r²SCAN predicts that the hafnium–hydrogen complex (Hf_Al–H_i) in alpha-Al2O3 (charge -2, C1 symmetry, local vibrational mode: the highest of 3, an asymmetric Al-H-Hf stretch) has an isotope shift of the harmonic wavenumber (D in place of the defect's H) of -529.4 cm-1 and a harmonic H/D wavenumber ratio (D in place of the defect's H) of 1.400. harmonic transition-state theory on RPBE//rev-vdW-DF2 gives dissociation of adsorbed Al(C2H5)2Br into adsorbed Al(C2H5)2 and an adsorbed Br atom on Al-terminated γ-TiAl(110) (remark: a reactant or product has no intact minimum; further bonds break past the saddle) a log10 of the forward rate constant in s⁻¹ (200 °C) of 11.0, a log10 of the forward rate constant in s⁻¹ (300 °C) of 11.3, a log10 of the forward rate constant in s⁻¹ (400 °C) of 11.5 and a log10 of the reaction probability per collision from the gas (300 °C) of -3.3. ωB97M-V//r²SCAN+rVV10 gives the reaction Ga(CH3)3(g) + NH2* → NH(Ga(CH3)2)* + CH4(g) (exchange with a surface group; the two bonds swap partners) at a surface Ga atom on GaN(0001) surface with spectator H adatoms away from the reaction site (three-quarters of the surface atoms H-terminated, an adjacent Ga among them, A = 1.05 nm² per cell) (remark: not checked against measurements; other bonds change too; the surface rearranged as it relaxed) an activation barrier (from the start of the path) of 2.43 eV, a transition-state energy (relative to the separated reactants) of 0.40 eV and a reverse barrier (from the adsorbed products) of 1.54 eV. LDA predicts that tetragonal (P42/nmc) HfO2 with Be on 3.12% of the cation sites and compensating vacancies on 1.56% of the O sites (clamped to the polar phase's (001) plane at -2% biaxial strain, in its own lowest orientation, one quasi-random Hf31BeO63 cell) (remark: not checked against measurements; the tetragonal cell is distorted, and is tetragonal only on average) has a mean optical permittivity of 5.11.